Computed values

[BEEF-vdW against the same structure] lutetium fluoride in R-3c, No. 167, compare: structure: energy in BEEF-vdW above the lower structure in its try's report = -20 meV per atom